Calculated properties

According to r2SCAN, NaAsTeO₆ in P3̄1c has a CBM effective mass of 0.49 m0.
At the r2SCAN+rVV10 level, Y2SiBr2 in R-3m shows a CBM effective mass of 0.33 m0.
According to r2SCAN+rVV10, Na3Np2SbTe6 in C2/m has a CBM effective mass of 0.92 m0.
At the r2SCAN+rVV10 level, MgRuCl₆ in P3̄1m shows a CBM effective mass of 5.10 m0.
At the r2SCAN+rVV10 level, SnBSe₃ in P1 shows a CBM effective mass of 0.69 m0.
According to r2SCAN+rVV10, Ag2TcCl6 in R-3 has a CBM effective mass of 2.80 m0.
According to r2SCAN, Li₈IrO₆ in R3̄ has a CBM effective mass of 4.50 m0.
At the r2SCAN+rVV10 level, CsRb3Cl4 in Pm-3m shows a CBM effective mass of 0.44 m0.
According to r2SCAN, RaZr(AsO4)2 in C2/m has a CBM effective mass of 1.20 m0.
According to r2SCAN, Y₃BO₆ in Cmc2₁ has a CBM effective mass of 2.60 m0.
At the r2SCAN+rVV10 level, C₁₄H₁₄S₂ in P2₁ shows a CBM effective mass of 11.00 m0.
At the r2SCAN level, LiIn2PaS6 in R3 shows a CBM effective mass of 9.80 m0.
At the r2SCAN+rVV10 level, ScPu₂Br₆ in C2/m shows a CBM effective mass of 11.00 m0.
At the r2SCAN level, In₄SnS₈ in R3m shows a CBM effective mass of 0.17 m0.
At the r2SCAN+rVV10 level, C₁₂H₈CuN₄O₂ in P1̄ shows a CBM effective mass of 33.00 m0.
At the r2SCAN level, BaGe₂P₂ in P4₂mc shows a CBM effective mass of 0.35 m0.
According to r2SCAN+rVV10, Fr₂TlAlCl₆ in Fm3̄m has a CBM effective mass of 0.47 m0.
According to r2SCAN, AuScO₂ in P6₃/mmc has a CBM effective mass of 0.70 m0.
According to r2SCAN, Cd2Si2As3P in C2 has a CBM effective mass of 0.20 m0.
At the r2SCAN+rVV10 level, BaCeCuSe₃ in Cmcm shows a CBM effective mass of 0.68 m0.
According to r2SCAN, SrCuF₅ in C2/c has a CBM effective mass of 3.80 m0.
According to r2SCAN+rVV10, Ho₂SiAt₂ in R3̄m has a CBM effective mass of 0.32 m0.
According to r2SCAN+rVV10, C₈H₁₀N₄O₂ in P2₁/c has a CBM effective mass of 2.00 m0.
According to r2SCAN+rVV10, BaAl₂Te₄ in I4/m has a CBM effective mass of 0.60 m0.
At the r2SCAN+rVV10 level, Tl₂AgIrCl₆ in Fm3̄m shows a CBM effective mass of 0.41 m0.
At the r2SCAN level, TlAgTiF₆ in P3 shows a CBM effective mass of 15.00 m0.
According to r2SCAN, Sr₂Pa₂O₅Se₂ in I4/mmm has a CBM effective mass of 13.00 m0.
At the r2SCAN level, Mg3(AsO4)2 in I-4 shows a CBM effective mass of 0.44 m0.
At the r2SCAN+rVV10 level, C₁₀H₆N₂O₂ in P1̄ shows a CBM effective mass of 2.40 m0.
According to r2SCAN+rVV10, Ca₃TeSe₂ in Immm has a CBM effective mass of 0.39 m0.
At the r2SCAN+rVV10 level, Sc₃SBr₄Cl₃ in P3m1 shows a CBM effective mass of 2.10 m0.
According to r2SCAN, Nd₂Hf₂O₅S₂ in I4/mmm has a CBM effective mass of 0.56 m0.